According to PBEsol, GaAl$_{5}$As$_{4}$Sb$_{2}$ (P3m1) ([0001]–[1$\bar{1}$00] shear strain: +5.4%) has a strain energy per atom of 6.120 meV atom⁻¹ and a shearing stress of 1.451 GPa.

At the PET-OMat-S (machine-learned potential) level, Nb16CuPt (Cmmm) (+2.4% biaxial strain in the (010) plane, other dimensions held) shows a strain energy per atom of 21.81 meV atom⁻¹ and a mean in-plane normal stress in the tension-positive convention of 7.783 GPa.